Simulation summary

Task: estimate the r²SCAN+rVV10 result for the band of the symmetric C-H stretch of CH3 bonded to C (one mode per cell) at the reacting site before the step O-H* + O-Ru(EtCp)* → (O)2Ru* + EtCpH (earlier: Ru(EtCp)(dmpd) binds at O-H and loses dmpd as Hdmpd; dmpd = 2,4-dimethylpentadienyl) on amorphous SiO2 with 4.1 OH/nm² (1.5 nm² supercell) (remark: such values missed their lab check in r2SCAN+rVV10; one small patch, and a learned potential made the glass).
Answer: ν̃_harm 3019 cm-1, Morse-corrected vibrational frequency 2892 cm-1 and harmonic frequency ω of the deuterated analog (D for H) 2169 cm-1